Simulation summary

Formula  Space group  System  Method  Remark  Result
Hf2ZrNbO8  Amm2  -  LAK  doubtful: the average over energy may be far from the value at the Fermi level itself, and can even change the other way  D(E) averaged from about 0.4 eV below to about 0.4 eV above E$_{F}$ 0.305 states/eV per atom
Si$_{8}$Ge$_{7}$C  F$\bar{4}$3m  +1% biaxial strain in the (001) plane  GFN1-xTB (tight binding)  -  D(E) averaged from about 0.4 eV below to about 0.4 eV above E$_{F}$ 0.178 states/eV per atom; strain energy 1.530 meV/atom; avg. in-plane stress (+ = tension) 1.151 GPa
niobium disulfide (NbS$_{2}$)  Pa$\bar{3}$  at 8 GPa  rVV10  -  D(E) averaged from about 0.4 eV below to about 0.4 eV above E$_{F}$ 0.860 states/eV per atom
ordered Hf$_{0.2}$Ti$_{0.8}$Se$_{2}$  P$\bar{3}$m1  +1.5% biaxial strain in the (0001) plane  PBE  -  D(E) averaged from about 0.4 eV below to about 0.4 eV above E$_{F}$ 0.288 states/eV per atom
PdAu  P4/nmm  -  PBEsol  doubtful: the average over energy may be far from the value at the Fermi level itself, and can even change the other way  D(E) averaged from about 0.4 eV below to about 0.4 eV above E$_{F}$ 0.777 states/eV per atom
Hf$_{3}$NbO$_{8}$  Amm2  -  PBE  doubtful  D(E) averaged from about 0.4 eV below to about 0.4 eV above E$_{F}$ 0.304 states/eV per atom
KCo2Hg9  P6/mmm  +1% uniaxial strain along [1-100]  PBE  -  D(E) averaged from about 0.4 eV below to about 0.4 eV above E$_{F}$ 0.728 states/eV per atom; spin polarization P close to the Fermi level -47.13 %; max. atomic spin moment m$_{s}$ 1.311 μ_B; strain energy 0.187 meV/atom; longitudinal stress in uniaxial tension (+) or compression (−) 0.233 GPa
cadmium oxide (CdO)  P3$_{2}$21  on the lattice of HgO  PBE+D3(BJ)  doubtful  D(E) averaged from about 0.4 eV below to about 0.4 eV above E$_{F}$ 0.051 states/eV per atom
La$_{2}$MgIn$_{9}$  P$\bar{3}$m1  +1.5% biaxial strain in the (0001) plane  r²SCAN+rVV10  -  D(E) averaged from about 0.4 eV below to about 0.4 eV above E$_{F}$ 0.489 states/eV per atom
TaMo$_{5}$N$_{6}$  C2/m  at 6 GPa  PBE  -  D(E) averaged from about 0.4 eV below to about 0.4 eV above E$_{F}$ 0.440 states/eV per atom
TaAl$_{5}$  R$\bar{3}$c  +1.5% uniaxial strain along [0001]  r2SCAN  -  D(E) averaged from about 0.4 eV below to about 0.4 eV above E$_{F}$ 0.268 states/eV per atom
La$_{3}$Ni$_{4}$Si$_{4}$  Immm  -  PBE  -  D(E) averaged from about 0.4 eV below to about 0.4 eV above E$_{F}$ 0.785 states/eV per atom
Hf$_{2}$Ti$_{3}$TaN$_{6}$  Cm  -  WC  -  D(E) averaged from about 0.4 eV below to about 0.4 eV above E$_{F}$ 0.372 states/eV per atom
Co$_{3}$Ni$_{5}$B$_{4}$  Amm2  -  PBEsol  -  D(E) averaged from about 0.4 eV below to about 0.4 eV above E$_{F}$ 0.916 states/eV per atom; spin polarization P close to the Fermi level -20.37 %; max. atomic spin moment m$_{s}$ 0.545 μ_B
MoB2  P63/mmc  +1.5% uniaxial strain along [1-100]  PBEsol  -  D(E) averaged from about 0.4 eV below to about 0.4 eV above E$_{F}$ 0.279 states/eV per atom; strain energy 3.203 meV/atom; longitudinal stress in uniaxial tension (+) or compression (−) 7.865 GPa
Hf$_{2}$Zr$_{3}$VN$_{6}$  C2  +1.5% uniaxial strain along [010]  r2SCAN  -  D(E) averaged from about 0.4 eV below to about 0.4 eV above E$_{F}$ 0.358 states/eV per atom; strain energy 2.501 meV/atom; longitudinal stress in uniaxial tension (+) or compression (−) 4.752 GPa